Computed values

Task: estimate the r2SCAN result for a (10-11)-oriented In4Te3 surface (R-3m) (7.4 Å thick layer) (remark: doubtful: it includes the strain energy of another functional's geometry).
Answer: specific surface energy 0.3 J/m^2

Task: estimate the MACE-MPA-0 (machine-learned potential) result for Hf2CO (R-3m).
Answer: bulk modulus K 213 GPa

Q: What does PBE give for the point defect S_Sn^× in a sheet of SnS2 (36-atom supercell, Sn-rich conditions) (remark: doubtful: it includes the strain energy of another functional's geometry)?
A: The E_form is 2.8 eV.

Task: estimate the r2SCAN result for chalcopyrite-type ZnSiP2.
Answer: calculated bandgap 1.6 eV
Experimentally, it has a band gap of 2.1 eV (chalcopyrite).

Q: What does PBE give for ordered In0.5Ga0.25Al0.25N (P3m1)?
A: The volume per atom is 14 Å3/atom.

Task: estimate the AM05 result for a (11-20)-oriented GaSe surface (P63/mmc) (3.8 Å thick layer).
Answer: electronic density of states near the Fermi level (within about 0.4 eV) 0.424 states/eV per atom

Q: What does HSE06@PBE give for the (001) facet of ferruccite (NaBF4) (13.8 Å thick layer)?
A: The calculated bandgap is 10.1 eV.

Task: estimate the PBE result for CdS (P63mc).
Answer: formation energy per atom -0.7 eV/atom
In the lab, CdS (hexagonal, P63mc) shows a formation enthalpy of -161.9 kJ/mol.

Task: estimate the r2SCAN result for a (110)-oriented ordered NiGa0.5Al0.5 surface (Fm-3m) (8.1 Å thick layer).
Answer: calculated bandgap 0.0 eV

Task: estimate the PBEsol result for Al2Co (I4/mmm).
Answer: electronic density of states near the Fermi level (within about 0.2 eV) 0.467 states/eV per atom, mean Fermi velocity ⟨vF⟩ 3.341 10⁵ m/s, VRH shear modulus G 71.75 GPa, Hill Young's modulus EH 186.0 GPa, C11 187.8 GPa and C12 156.0 GPa

Q: What does r²SCAN+SOC give for a (10-10)-oriented ordered Ta0.5Nb0.5C surface (P-3m1) (16.2 Å thick layer)?
A: The work function φ is 4.6 eV.

Q: What does PBE give for Ba2SrZr3O9 (P-3m1)?
A: The enthalpy of mixing ΔH_mix from the Pm-3m end members BaZrO3 and SrZrO3 is 1.693 meV/atom.